DFT results

The F<sub>i</sub>-Al<sub>Si</sub> associate in 4H-SiC (4H polytype, charge 0, on the Si site with 4 C at 1.88 to 1.89 Å, atom: F with 1 C at 1.46 Å and 1 Al at 1.72 Å, part of the defect) was studied in DFT-r2SCAN, where its F Bader charge q (ground state) equals -0.79 e.
A vacancy of Si in HfSiO4 (space group I41/amd) (charge +2, spin 2, about Cs symmetry, nucleus: Si with 5 O at 1.65 to 1.86 Å, part of the defect, 3.28 Å from the atom with the most spin) was studied in DFT-HSE06 (remark: a lower, rearranged state exists; the state is in doubt; the isotropic part lacks core polarization), where its ²⁹Si isotropic hf coupling (A<sub>xx</sub> + A<sub>yy</sub> + A<sub>zz</sub>)/3 equals 10.2 MHz and its anisotropic ²⁹Si hyperfine constant b (A∥ = a + 2b) equals -0.13 MHz.
a single interstitial Rh atom in a-MgAl<sub>2</sub>O<sub>4</sub> (total charge 0, sample mean over the set of cells) was studied in DFT-r2SCAN (remark: not checked against measurements; a learned potential made the glass; a lower path may be missing), where its energy barrier to migrate 10 Å from the most stable site equals 2.21 eV.
Within DD-r2SCAN, a Mn<sub>Mg</sub> center in MgO (space group Fm-3m) (spin state with total moment 3 μB for defect charge +2 and 4 μB for defect charge +1) is found to have a double donor level (2+/+) above E<sub>v</sub> of 2.24 eV and a double donor level (2+/+) below E<sub>c</sub> of 6.38 eV.
Within r2SCAN molecular dynamics, the recoil ejection of CuBr from the surface of initially bare Cu(111), then modified (added Br: 4.6 per nm²) (kick along the outward normal to the group CuBr as a whole with ligands that it shared with its neighbours, which has 9 Cu-Cu and 2 Br-Cu bonds to the surface and whose Cu lies 2.02 Å below the highest atom, 0.66 nm² cell at 0 K, one trajectory after a recoil of 5.127 eV) is found to have a restoring force on the CuBr group at t = 234.66 fs of 0.62 eV/Å and a restoring force on the CuBr group at t = 342.28 fs of 0.15 eV/Å.
The Ga<sub>Si</sub>-As<sub>Si</sub> associate in α-quartz SiO<sub>2</sub> (space group P3<sub>2</sub>21) (charge +1, spin 1/2, about C1 symmetry, nucleus: As with 4 O at 1.65 to 1.68 Å, part of the defect, 4.39 Å from the atom with the most spin) was studied in DD-PBE0 on HSE06 geometries (remark: HSE06, which gave the structure, may spread the hole too far; the isotropic part lacks core polarization), where its ⁷⁵As isotropic hfcc equals -1.41 MHz and its ⁷⁵As anisotropic hyperfine constant b (A∥ = a + 2b) equals 0.17 MHz.
Mg diffusion along the Σ3(112)[1-10] symmetric tilt GB in bcc Mo was studied in RPBE (remark: the same calculation in r2SCAN missed its lab check), where its Q = E<sub>f</sub> + E<sub>m</sub> along [1-10] (E<sub>f</sub> = 0 if no defect must form) equals 3.57 eV, its Q = E<sub>f</sub> + E<sub>m</sub> along [11-1] (E<sub>f</sub> = 0 if no defect must form) equals 3.40 eV, its activation energy in the easiest direction minus the bulk value equals -0.46 eV and its segregation-corrected activation energy difference, Q<sub>gb</sub> + E<sub>seg</sub> − Q<sub>bulk</sub> (easiest direction) equals -0.47 eV.
Within RPBE//rev-vdW-DF2, the reaction Rh(C2H4)2(Cp)* → Rh(C2H4)2* + (Cp)* on Rh(111) precovered with 3.8 NH per nm² (1.57 nm² cell) (remark: any barrier to entering the layer is left out; only an estimate, as no saddle converged) is found to have an apparent activation energy relative to the gas-phase reactant of 1.85 eV.
Au on Si's site next to Se on Si's site in diamond cubic Si (space group Fd-3m) (charge +1, spin 1, about C3v symmetry, nucleus: Se with 3 Si at 2.42 to 2.43 Å and 1 Au at 2.74 Å, part of the defect, 2.74 Å from the atom with the most spin) was studied in r2SCAN on HSE06 geometries (remark: the ground state is unsure), where its integrated spin magnetization in the atom's Voronoi volume equals 0.016 electrons.
Within ωB97X-D3(BJ), TaH(CH<sub>3</sub>)<sub>3</sub>Cl + H<sub>2</sub> → TaH<sub>2</sub>(CH<sub>3</sub>)<sub>3</sub> + HCl (gas-phase protonolysis) is found to have a r(Ta–Cl) of the reacting bond in the first reactant of 2.30 Å, a Mayer bond order (MBO) of the reactive Ta–Cl bond in the first reactant of 1.09, a Hirshfeld charge of Ta in the first reactant of 0.65 e, a r_H–H (reacting bond, reactant 2) of 0.76 Å and a H-H Mayer bond order (reacting bond, second reactant) of 1.00.
An O atom (in CH3O3S; bonded to S; one of 2 alike) of reacted MeSO3H (split into CH3O3S (on Cu) and H (on O)) on clean Cu<sub>2</sub>O(111) (θ = 0.81 nm⁻²) was studied in PBEsol ΔSCF on r2SCAN+rVV10 geometries (remark: not checked against measurements; another termination may be more stable; the surface is metastable, as it has a lower form; includes a rearrangement of the slab; other products may be lower), where its ΔBE(O 1s) relative to gas-phase MeSO3H (O bonded to S) equals -1.82 eV.
The H<sub>i</sub>-O<sub>P</sub> associate in ZB InP (charge +1, spin 1/2, about C3v symmetry, nucleus: In with 1 H at 2.42 Å and 3 P at 2.54 Å, 2.42 Å from the atom with the most spin) was studied in r2SCAN on HSE06 geometries (remark: this charge is never the stable one), where its integrated spin magnetization in the atom's Voronoi volume equals 0.227 electrons.